Calculated properties

compound & space group & method & reflectance dip wavelength [nm] & reflectivity at the dip [%] \\
\hline
AlMg3Ba4 & P4/mmm & r2SCAN & 690 & 48 \\
Fr2NaCdF6 & Fm-3m & r2SCAN & 490 & 0.0 \\
ScMnAc2O6 & P4/mmm & r2SCAN+U & 740 & 7 \\
IrSr2O3 & Immm & r2SCAN & 420 & 16 \\